rVV10 predicts that InAsS3 (space group Cmc21) has a hole mass (harmonic mean over directions) of 0.800 m_e.

DFT-r2SCAN gives LuGa2AlO6 (space group R-3) (remark: doubtful) a hole mass (harmonic mean over directions) of 2.252 m_e.

WC gives Al1 Lu1 Nb2 O8 (space group Cm, monoclinic) (remark: doubtful) a hole mass (harmonic mean over directions) of 4.746 m_e.

TASK gives Be1 Ca1 H1 P1 (space group P3m1, trigonal) a hole mass (harmonic mean over directions) of 0.496 m_e.

DFT-r2SCAN predicts that Al1 Cu2 In1 S1 Se3 (space group P1, triclinic) has a hole mass (harmonic mean over directions) of 0.434 m_e.

M11-L predicts that Na2 O6 Se1 Si1 (space group R3, rhombohedral) (remark: doubtful) has a hole mass (harmonic mean over directions) of 8.940 m_e.

DFT-r2SCAN predicts that Ag2 F4 Zn1 (space group I4̄, tetragonal) (remark: doubtful) has a hole mass (harmonic mean over directions) of 5.828 m_e.

DFT-PBEsol gives Cl3 P1 Sr3 (space group Pm3̄m, cubic) a hole mass (harmonic mean over directions) of 0.394 m_e, a shear modulus (Hill average) of 23.62 GPa, a Young's modulus (Hill average) of 58.51 GPa, an elastic constant C11 of 91.12 GPa and an elastic constant C12 of 10.38 GPa.

vdW-DF2 gives Al1 Cs1 Ga1 Rb1 S4 (space group C2, monoclinic) a hole mass (harmonic mean over directions) of 2.156 m_e and an energy of mixing from CsRbAl2S4 and CsRbGa2S4 in the C2 structure of 2.197 meV/atom.

TASK gives Sr3Y4O9 (space group R3) (remark: doubtful) a hole mass (harmonic mean over directions) of 1.879 m_e.

mBEEF predicts that Ca1 Mg1 O6 Pd2 (space group Amm2, orthorhombic) (remark: doubtful) has a hole mass (harmonic mean over directions) of 2.541 m_e.

r2SCAN+D3(BJ) gives Br1 I5 K2 Th1 (space group Cm, monoclinic) (remark: doubtful) a hole mass (harmonic mean over directions) of 1.417 m_e.

DFT-r2SCAN gives Cs1 H2 I4 Na1 (space group I422, tetragonal) a hole mass (harmonic mean over directions) of 0.865 m_e.

DFT-r2SCAN gives K2ScSbTeS3 (space group Pm) (remark: doubtful) a hole mass (harmonic mean over directions) of 0.464 m_e.

DFT-PBEsol predicts that Hg1 Li2 Se2 Si1 Te2 (space group Fmm2, orthorhombic) (remark: doubtful) has a hole mass (harmonic mean over directions) of 0.676 m_e.

DFT-r2SCAN predicts that MgTa2S6 (space group C2/m) (remark: doubtful) has a hole mass (harmonic mean over directions) of 1.353 m_e.

HSE06+D3(BJ) gives S2 Si1 Sn1 Te2 (space group P2₁, monoclinic) (remark: doubtful) a hole mass (harmonic mean over directions) of 1.118 m_e.

GAM predicts that Ga2 In3 N8 Sc3 (space group P2/m, monoclinic) (remark: doubtful) has a hole mass (harmonic mean over directions) of 0.507 m_e.

EV93 gives Ga5 In3 P8 (space group P3m1, trigonal) a hole mass (harmonic mean over directions) of 0.356 m_e.

OFR2 gives BeCdSe2 (space group Pna21) a hole mass (harmonic mean over directions) of 0.440 m_e.

r2SCAN+rVV10 gives BiSb3STe5 (space group Pm) a hole mass (harmonic mean over directions) of 0.126 m_e.

rMGGAC predicts that F1 In1 Se1 (space group P6₃mc, hexagonal) has a hole mass (harmonic mean over directions) of 0.334 m_e.

MGGAC gives B4 Cl1 F3 Se4 (space group Amm2, orthorhombic) a hole mass (harmonic mean over directions) of 0.916 m_e.

DFT (LDA) predicts that Br1 Ca1 Cl3 In1 Tl1 (space group Cm, monoclinic) (remark: doubtful: it relaxed to a cell whose proportions differ from the given one's by over 8%) has a hole mass (harmonic mean over directions) of 1.461 m_e.